{"compound": "quadruple perovskite SrFe4Cu3O12", "space_group": "Im-3, cubic", "system": "Mn_Cu defect, 1/6 substitution", "method": "DFT (PBEsol)", "remark": "doubtful", "energy of substitution [eV]": -2.25}
{"compound": "ZrMoAl6", "space_group": "P4/mmm", "system": "Hf substituting for Zr, 1 in 4", "method": "PET-OMAD-S (machine-learned potential)", "energy of substitution [eV]": 0.36}
{"compound": "orthorhombic Ag1 Au1 Rh1 Y1", "space_group": "Pmmm, orthorhombic", "system": "Li_Ag defect, 1/8 substitution", "method": "hybrid DFT (HSE06)", "energy of substitution [eV]": -0.27}
{"compound": "tetragonal Cu2 Mg1 Se4 Sn1", "space_group": "P-42m, tetragonal", "system": "S_Se defect, 1/16 substitution", "method": "optPBE-vdW", "remark": "doubtful: it includes the strain energy of another functional's geometry", "energy of substitution [eV]": -0.38}
{"compound": "tetragonal Ga5 Mo1 Sc2", "space_group": "I4mm, tetragonal", "system": "Zr_Sc defect, 1/8 substitution", "method": "r²SCAN+rVV10", "remark": "doubtful: it includes the strain energy of another functional's geometry", "energy of substitution [eV]": 0.22}
{"compound": "tetragonal Al4 Ni1 Ru3", "space_group": "I4/mmm, tetragonal", "system": "Pt_Ni defect, 1/4 substitution", "method": "optPBE-vdW", "remark": "doubtful: it includes the strain energy of another functional's geometry", "energy of substitution [eV]": -0.92}
{"compound": "Ruddlesden–Popper Sr3Ti2O7", "space_group": "I4/mmm", "system": "Sn substituting for Ti, 1 in 8", "method": "DFT (PBEsol)", "energy of substitution [eV]": 4.97}
{"compound": "cubic Ni", "space_group": "Fm-3m, cubic", "system": "Mg_Ni defect, 1/27 substitution", "method": "MACE-MPA-0 (machine-learned potential)", "energy of substitution [eV]": -0.04}
{"compound": "Ni6InSn", "space_group": "P4/mmm", "system": "Co substituting for Ni (next to 2 In, 8 Ni and 2 Sn), 1 in 24", "method": "PET-OMat-S (machine-learned potential)", "energy of substitution [eV]": 0.50}
{"compound": "tetragonal Au1 Zr1", "space_group": "P4/mmm, tetragonal", "system": "Li_Au defect, 1/16 substitution", "method": "DFT (r2SCAN)", "energy of substitution [eV]": 1.15}
{"compound": "Cd2Ge2P3As", "space_group": "C2", "system": "Si substituting for As, 1 in 4", "method": "PBEsol+D3(BJ)", "remark": "doubtful: it includes the strain energy of another functional's geometry", "energy of substitution [eV]": 1.24}
{"compound": "monoclinic Cd3 Hg1 Te6 Zn2", "space_group": "Pm, monoclinic", "system": "P_Te defect (next to 1 Cd and 3 Zn), 1/12 substitution", "method": "DFT (PBEsol)", "energy of substitution [eV]": 1.18}
{"compound": "hexagonal Ba2 Cu1 Zn1", "space_group": "P63/mmc, hexagonal", "system": "Cd_Cu defect, 1/8 substitution", "method": "SevenNet-l3i5 (machine-learned potential)", "energy of substitution [eV]": -0.48}
{"compound": "monoclinic Ca2 Pt2 Sn1", "space_group": "C2/m, monoclinic", "system": "As_Sn defect, 1/6 substitution", "method": "rev-vdW-DF2", "remark": "doubtful: it includes the strain energy of another functional's geometry", "energy of substitution [eV]": -0.40}
{"compound": "Ta2GaC MAX phase", "space_group": "P63/mmc, hexagonal", "system": "Sb_Ga defect, 1/8 substitution", "method": "r²SCAN+D3(BJ)", "remark": "doubtful", "energy of substitution [eV]": 1.17}
{"compound": "orthorhombic Ag1 Cu8 Pt3", "space_group": "Pmmm, orthorhombic", "system": "Zn_Pt defect (next to 12 Cu), 1/12 substitution", "method": "r²SCAN+rVV10", "energy of substitution [eV]": 0.05}
{"compound": "monoclinic As3 Ge2 Mg2 P1", "space_group": "C2, monoclinic", "system": "Sn_Ge defect, 1/8 substitution", "method": "DFT (PBEsol)", "energy of substitution [eV]": -0.04}
{"compound": "β-Mn-type Mo3Al2C", "system": "Ge_C defect, 1/4 substitution", "method": "DFT-LDA", "remark": "doubtful: it includes the strain energy of another functional's geometry", "energy of substitution [eV]": 1.97}
{"compound": "tetragonal La1 Rh1 Sn5", "space_group": "P4/mmm, tetragonal", "system": "In_Sn defect (11-fold site), 1/20 substitution", "method": "DFT (PBEsol)", "energy of substitution [eV]": -0.12}
{"compound": "Cd2HgS2Se", "space_group": "Imm2", "system": "P substituting for Se, 1 in 5", "method": "hybrid DFT (HSE06)", "remark": "doubtful: it includes the strain energy of another functional's geometry", "energy of substitution [eV]": 2.27}
{"compound": "TaWS2Se2", "space_group": "P3m1", "system": "Sb substituting for W, 1 in 4", "method": "SevenNet-l3i5 (machine-learned potential)", "remark": "doubtful: it includes the strain energy of another functional's geometry", "energy of substitution [eV]": 3.51}
{"compound": "kesterite Cu2ZnSnSe4", "space_group": "I-4, tetragonal", "system": "Y_Sn defect, 1/4 substitution", "method": "r²SCAN+SOC", "remark": "doubtful: it includes the strain energy of another functional's geometry", "energy of substitution [eV]": -2.95}
{"compound": "trigonal In6 S3 Se2 Te1", "space_group": "P3m1, trigonal", "system": "O_S defect (site 2 of 3), 1/9 substitution", "method": "vdW-DF2", "remark": "doubtful: it includes the strain energy of another functional's geometry", "energy of substitution [eV]": -0.84}
{"compound": "LaPS", "space_group": "Pnma", "system": "Si substituting for P, 1 in 8", "method": "DFT (PBEsol)", "remark": "doubtful", "energy of substitution [eV]": 1.10}
{"compound": "orthorhombic Al1 C1 Co2 Y1", "space_group": "Cmcm, orthorhombic", "system": "Hf_Y defect, 1/6 substitution", "method": "DFT (PBEsol)", "energy of substitution [eV]": 0.33}
{"compound": "hexagonal C2 Si1 Ti3", "space_group": "P63/mmc, hexagonal", "system": "Na_Si defect, 1/8 substitution", "method": "PET-OMat-S (machine-learned potential)", "energy of substitution [eV]": 2.64}
{"compound": "CaPt4Ag", "space_group": "F-43m", "system": "In substituting for Ag, 1 in 8", "method": "r²SCAN+SOC", "energy of substitution [eV]": -0.76}
{"compound": "hexagonal Ni3In", "system": "Al_In defect, 1/6 substitution", "method": "OFR2", "remark": "doubtful: it includes the strain energy of another functional's geometry", "energy of substitution [eV]": -1.09}
{"compound": "rhombohedral C2 Ta1 Ti3", "space_group": "R-3m, rhombohedral", "system": "Ge_C defect (next to 6 Ti), 1/8 substitution", "method": "DFT (PBEsol)", "energy of substitution [eV]": 3.35}
{"compound": "orthorhombic Cu1 Se3 Sr1 Y1", "space_group": "Cmcm, orthorhombic", "system": "Mn_Cu defect, 1/6 substitution", "method": "DFT (r2SCAN)", "energy of substitution [eV]": 0.41}
{"compound": "orthorhombic Pb6 S5 Se1", "space_group": "Pmmm, orthorhombic", "system": "Sb_S defect (site 3 of 3), 1/10 substitution", "method": "N12", "remark": "doubtful: it includes the strain energy of another functional's geometry", "energy of substitution [eV]": 1.98}
{"compound": "infinite-layer SrCuO2", "system": "Ga_Cu defect, 1/8 substitution", "method": "r²SCAN+SOC", "energy of substitution [eV]": -1.76}